Computed values

* AlGa₂N₃ (100) surface (No. 36), d_slab = 14.2 Å: HSE06@PBE ionization potential 6.81 eV
* beta-sodium gallate (010) surface, d_slab = 3.6 Å: BEEF-vdW ionization potential 5.64 eV
* Cs₂Rb₂OAt₂ (100) surface (No. 139), d_slab = 14.2 Å: r2SCAN meta-GGA ionization potential 2.69 eV
* CdAl₄As₄Se (112̄0) surface (No. 160), d_slab = 4.0 Å: N12-SX ionization potential 6.00 eV
* CdGa2HfO6 (P-3m1), (11-20) surface, 5.1 Å film: r2SCAN+D3(BJ)-ATM ionization potential 6.02 eV
* VCdI4 (C2/m), sheet, 2 layers: HSE06+D3 ionization potential 6.29 eV
* Ge₂SnF₈, neutral fluorine-site vacancy (VF) (site 1 of 3) in a sheet, 33-atom simulation cell: HISS (remark: doubtful) ionization potential 6.82 eV
* Nb₄GeSe₈ (001) surface (No. 216), d_slab = 10.4 Å: r2SCAN meta-GGA ionization potential 4.80 eV
* MgSbSe2I (C2/m), (010) surface, 8.1 Å film: DFT-LDA ionization potential 5.85 eV
* K₂HfH₆ (101̄0) surface (No. 189), d_slab = 16.3 Å: TASK ionization potential 3.77 eV
* WMo2Se6, neutral Mo-on-Se antisite (next to 2 Mo and 1 W) in a sheet, 27-atom cell: AM05 (remark: doubtful) ionization potential 4.07 eV
* TlO₄Br (001) surface (No. 62), d_slab = 7.6 Å: HSE06 hybrid DFT ionization potential 8.46 eV
* CsCdAs (100) surface (No. 129), d_slab = 6.9 Å: DFT-LDA ionization potential 2.99 eV
* Na₃Tl₂Br₅ (100) surface (No. 12), d_slab = 18.9 Å: rev-vdW-DF2 ionization potential 6.28 eV
* InAl₄P₅ (100) surface (No. 82), d_slab = 4.4 Å: DFT (PBEsol) ionization potential 5.69 eV
* Th2S2SeH2 (R-3m), sheet, 2 layers: r2SCAN+D3(BJ) ionization potential 7.45 eV
* TaO₂I (No. 63), nanosheet, 1L: SCAN ionization potential 5.77 eV
* CsNa₂CuS₂ (100) surface (No. 139), d_slab = 7.4 Å: HSE12 (remark: doubtful: the cells may differ in a second way, such as a distortion that only some of them made, so their differences needn't come from the stated change) ionization potential 4.59 eV
* Cs₂IrFCl₅ (100) surface (No. 107), d_slab = 7.1 Å: HSE06 hybrid DFT ionization potential 6.98 eV
* In₃AsS₃ (010) surface (No. 8), d_slab = 8.1 Å: rMS-RPBEl ionization potential 5.92 eV
* KLiCu₂Br₄ (001) surface (No. 23), d_slab = 8.3 Å: HSE06 hybrid DFT ionization potential 6.44 eV
* Mg₂Ga₂S₅ (No. 164), nanosheet, 1L: HISS ionization potential 6.48 eV
* KIrSe₂ (112̄0) surface (No. 166), d_slab = 9.7 Å: r2SCAN+SOC ionization potential 3.57 eV
* KTlCl2 (R3m), (11-20) surface, 10.8 Å film: DFT (PBEsol) ionization potential 5.53 eV